Calculated properties

| crystal | space group | method | downward DMC correction to the cohesive energy [eV atom⁻¹] |
|---|---|---|---|
| NaScSe2 | R-3m | derived from diffusion Monte Carlo on cohesion (with LDA's fixed nodes, against r²SCAN) | 0.07 |